First-principles data

Al4In4Se7S [Pm]
functional: LAK
remark: doubtful: it includes the strain energy of another functional's geometry
enthalpy of mixing ΔH_mix from the Pnma end members InAlS2 and InAlSe2: -0.138 meV atom⁻¹